DFT results

1. Al3AsSb2 (P3m1): BLYP+D3 formation energy from the elements -0.50 eV atom⁻¹
2. KBBF (KBe2BO3F2) (R32): r2SCAN meta-GGA formation energy from the elements -3.07 eV atom⁻¹
3. WMo3S8 (Pmm2): r2SCAN meta-GGA (remark: doubtful: it includes the strain energy of another functional's geometry) formation energy from the elements -0.97 eV atom⁻¹
4. KNa2Cl3 (Immm): SevenNet-l3i5 (machine-learned potential) formation energy from the elements -1.88 eV atom⁻¹
5. NbO2 (Pa-3): DFT-LDA formation energy from the elements -2.71 eV atom⁻¹ [expt.: NbO2 (I41/a): formation enthalpy -795.91 kJ/mol (298 K)]
6. TaNbWC3 (P3m1): WC (remark: doubtful: it includes the strain energy of another functional's geometry) formation energy from the elements -0.38 eV atom⁻¹
7. NbTi3O8 (C222): DFT (PBEsol) formation energy from the elements -3.04 eV atom⁻¹
8. PbGe4S5 (I4/mmm): vdW-DF-C09 formation energy from the elements -0.55 eV atom⁻¹
9. Ta5P6 (P63/mcm): SevenNet-0 (machine-learned potential) formation energy from the elements -0.82 eV atom⁻¹
10. Cd3MgZn2O6 (P31m): r2SCAN meta-GGA formation energy from the elements -1.56 eV atom⁻¹
11. CdSn2MgO4 (P4mm): SevenNet-l3i5 (machine-learned potential) (remark: doubtful: it includes the strain energy of another functional's geometry) formation energy from the elements -1.32 eV atom⁻¹
12. MgLiSn (F-43m): DFT (PBEsol) formation energy from the elements -0.12 eV atom⁻¹